{"formula": "otherwise H-covered Si(001)-2×1", "case": "band of the symmetric Si-H stretch of SiH3 bonded to Ge (one mode per cell) at the reacting site after the step SiH3CH3(g) → SiH3* + CH3* (at the two atoms of one dimer (bare Si and bare Ge)), 2.4 nm² cell", "xc": "r2SCAN+rVV10", "remark": "the product may have lower forms", "harmonic frequency [1/cm]": 2198, "ν_anh (Morse estimate) [1/cm]": 2121, "harmonic wavenumber ν̃ of the deuterated analogue (D instead of H) [1/cm]": 1564}
{"formula": "α-cristobalite SiO2(101) slab bearing 4.9 single silanols (≡Si-OH) per square nanometer of surface", "case": "band of the umbrella of CH3 bonded to N (4 modes per cell) at the reacting site after the step Hf-O-H* + SiH(NMe2)3 → Hf-O-SiH(NMe2)2* + HNMe2 (earlier: HfCl4 binds at O-H and loses Cl as HCl, then H2O replaces the grafted group's Cl with OH, releasing HCl (three times)), computational cell 1.6 nm² in area", "xc": "r2SCAN+rVV10", "remark": "such values missed their lab check in r2SCAN+rVV10; the product may have lower forms", "intensity-weighted mean harmonic frequency [1/cm]": 1441, "harmonic wavenumber ν̃ of the deuterated analogue (D instead of H) [1/cm]": 1074}
{"formula": "HfO2(-111) (monoclinic, clean surface)", "case": "band of the Hf-Cl stretch of Cl bonded to Hf (one mode per cell) at the reacting site after the step HfCl3* → HfCl2* + Cl* (earlier: HfCl4 dissociates at its bond to Cl), computational cell 1.3 nm² in area", "xc": "DFT-PBEsol", "remark": "such values missed their lab check in r2SCAN+rVV10; the product may have lower forms; less sure, as it couples to atoms that were held", "harmonic frequency [1/cm]": 383}
{"formula": "β-Si3N4(0001) with 6.0 NH2/nm² and 6.0 NH/nm²", "case": "band of the rock of NH2 bonded to Si (one mode per cell) at the reacting site before the step N-HfCl2(NH2)* + NH3 → N-HfCl(NH2)2* + HCl (earlier: HfCl4 binds at N-H and loses Cl as HCl, then NH3 replaces the grafted group's Cl with NH2, releasing HCl), computational cell 1.5 nm² in area", "xc": "r2SCAN+rVV10", "remark": "such values missed their lab check in r2SCAN+rVV10; less sure, as it couples to atoms that were held", "harmonic frequency [1/cm]": 897, "harmonic wavenumber ν̃ of the deuterated analogue (D instead of H) [1/cm]": 710}